1. ordered Ge0.7Si0.3 (Cm, no. 8), P replacing Ge (P_Ge) (site 1 of 7), substitution level 1/21: SevenNet-l3i5 (machine-learned potential) substitution energy 0.22 eV
2. SiGe (Ama2), neutral Ge vacancy (next to 1 Ge and 3 Si), 32-atom cell, Ge-rich: rSCAN (remark: doubtful: it includes the strain energy of another functional's geometry) formation energy 2.97 eV
3. ordered Ga0.2Al0.8Sb (R3m, no. 160), (11-20) surface, film thickness 4.4 Å: GGA-PBE ionization energy 5.07 eV
4. molybdenite (MoS2) (P63/mmc, no. 194), In replacing Mo (In_Mo), (0001)-oriented, in-plane biaxial strain of +1%, 1 of 8 sites doped: HSE03 (remark: doubtful: the moment doesn't fit the electron count, so bands are partly filled on this k-mesh) theoretical widest gap near the Fermi level 0.303 eV, theoretical gap between filled and empty levels 0.000 eV, net spin moment of the cell 1.5 μB, largest spin moment on one atom 0.214 μB